GGA-PBEsol gives K2CaPbO4 (P2/m) a me* of 0.35 m0.
rVV10 predicts that AlSiS3 (P-31m) has a me* of 0.23 m0.
BEEF-vdW gives Cs2GeCl5I (I4mm) a me* of 0.58 m0.
mTASK predicts that Cs2Cd2SnTe4 (C2/m) (remark: doubtful) has a me* of 0.33 m0.